DFT results

ZnInGaO4 (R3m), Sn on In's site, ordered model, charge +1, no free-carrier scattering, 1e20 defects/cm³, averaged over directions by r2SCAN + T-matrix and Boltzmann transport (remark: this method missed its lab check on dopants that give free carriers; the defect's scattering is probably a little low; the real, disordered material conducts heat much less well; probably a little high, from the phonon mesh) -> relative reduction in κph (300 K) 2.6 %, excess thermal resistivity at 300 K 1.1 m K/kW
amorphous In-Ga-Zn-O (In:Ga:Zn = 2:1:2), O atom (neighbours Ga at 1.85 Å (which has 3 O), In at 2.09 Å (4 O), In at 2.10 Å (6 O); 2.98 Å from the defect) at an O vacancy (charge +1; the missing O was bonded to 1 In, 1 Ga and 1 Zn; nearest metals Ga at 1.9 Å, Zn at 2.1 Å, Zn at 2.6 Å, In at 3.0 Å and Ga at 3.7 Å) by HSE06 on r2SCAN geometries (remark: not checked against measurements; a learned potential made the glass; this form is never the stable one in HSE06) -> A_iso(¹⁷O) -63.2 MHz, principal value of A(¹⁷O) with the smallest magnitude -51.5 MHz, ¹⁷O hyperfine principal value (intermediate in magnitude) -52.5 MHz, oxygen-17 principal hyperfine parameter A of largest magnitude -85.6 MHz
adsorbate-free GaAs(110), reaction CBr4(g) → CBr3* + Br* (dissociative adsorption; CBr3 goes to the As atom and Br to the Ga atom) at two bonded surface atoms (bare Ga and bare As), A = 1.35 nm² per surface cell by r2SCAN+rVV10 -> zero-point correction to E_ads before reaction 0.01 eV, zero-point energy correction to the reaction energy from the separated reactants to the product 0.01 eV
initially unpassivated palladium (110) surface with chlorine adsorbed to an areal density of 7.0 atoms/nm², removal of one surface atom as Pd(g), surface area of 0.86 nm² per cell by rev-vdW-DF2//r2SCAN+rVV10 (remark: not checked against measurements; an upper bound; its electronic state is in doubt; r2SCAN+rVV10's magnetism here may be an artefact) -> ΔE_rem (minimum over sites found, any ligands supplied by the surface) 4.22 eV
Ru(C6H6)(chd) adsorbed on Al-terminated RuAl(100), chd: 1,3-cyclohexadiene by rev-vdW-DF2 -> longest Ru-C bond length in the adsorbate 2.26 angstrom, r_max(C–C), adsorbate-internal bonds 1.54 angstrom
the gas-phase dissociative ionization e⁻ + Ni(C2H4) → Ni + C2H4⁺ + 2 e⁻ by PBE0-D3(BJ)//ωB97X-D3(BJ) (remark: not checked against measurements) -> thermochemical reaction threshold ΔE(0 K) 11.24 eV
gaseous Ru(chd)(CO)3, name: tricarbonyl(1,3-cyclohexadiene)ruthenium by ωB97X-D3(BJ) -> zero-point vibrational energy 4.149 eV
amorphous In-Zn oxide (In:Zn = 1:5), H on metal at an O vacancy holding one H (charge -1; with two electrons trapped on metals) by r2SCAN (remark: such values missed their lab check, which had only other elements; a learned potential made the glass; most sites may ionize in a larger cell; most sites are probably less stable than at charge +1) -> magnitude of the ²H NQCC C_Q, 5-site average 0.056 MHz, magnitude of the ²H NQCC C_Q, lowest of 5 sites 0.037 MHz, max. absolute ²H QCC (C_Q, 5 sites) 0.067 MHz, standard deviation (1σ) of the magnitude of the ²H quadrupolar coupling constant C_Q over 5 sites 0.013 MHz
two-Si-backed N dangling-bond trap near the Si3N4-on-Si(001) interface, 1.6 Å into the amorphous Si3N4 from interface 2, total charge 0, reaction: N-H → bare N + H in a nearby bond by HISS + transition-state theory with a kT/h prefactor (remark: one path at one site in one model; not checked against measurements) -> log10 of the ZPE-corrected forward rate constant in s⁻¹ at 125 °C -29.5, log10 of the ZPE-corrected forward rate constant in s⁻¹ at 400 °C -12.0
Cl⁺ + As + 2e⁻ channel in the electron ionization of gas-phase AsCl by r2SCAN-D4//ωB97X-D3(BJ) (remark: not checked against measurements) -> thermochemical reaction threshold ΔE(0 K) 16.32 eV
gas-phase reaction ScCp2Et → ScCp2 + Et by r2SCAN-D4//PBE0-D3(BJ) (remark: not checked against measurements) -> reaction enthalpy for bond cleavage at 298 K 233.4 kJ mol⁻¹
a-SiO2 (normal density, bond-switching model), one NH3 molecule, most stable location in one simulation box, center-to-nearest-atom distance in undisturbed glass: 2.31 Å, shortest contact: N···Si 2.05 Å by rev-vdW-DF2 on r2SCAN+rVV10 geometries (remark: not checked against measurements; the glass is a bond-switching model) -> gas insertion energy E_ins (w.r.t. the free gas, negative for binding) -0.61 eV
lone Pt adatom at an A-type step edge on the Pt(111) surface by PBEsol -> step attachment energy at the ascending step edge, relative to the terrace (negative if bound to the step) -1.198 eV
polar orthorhombic (Pca21) Hf0.75Zr0.25O2 with uncompensated vacancies on 1.56% of the O sites, stress-free, one quasi-random Hf24Zr8O63 cell by r2SCAN+rVV10 -> crystal density 9.401 g/cm^3, effective frequency of the polar phonons 313 cm^-1
bare Ge(100), with buckled dimers (p(2×2)), Cl atom (in ClMoO2; bonded to Mo) of the adsorbed product of the step MoO2Cl2 → MoO2Cl* + Cl*, coverage 0.78 per nm² by HSE06 ΔSCF on r2SCAN+rVV10 geometries (remark: not checked against measurements; the product may have lower forms; less sure, as electrons probably drifted into a level that the hole pulls down) -> ΔBE(Cl 2p3/2) vs. Cl bonded to Mo in MoO2Cl2(g) -3.12 eV
first intermediate in the aqueous cleavage of the Si-H bond of SiH(SiH3)2-H (a cluster model of silicon) by OH⁻, 3 further explicit waters, etchant at 1 mol/L, associative path; at this point: adduct by ωB97M-V/SMD//B3LYP-D4 -> Si–H(leaving group) Wiberg bond index 0.90, central Si atomic charge (IAO) 0.40 e, IAO charge on the leaving H -0.17 e, Wiberg index of the Si–O bond just formed 0.35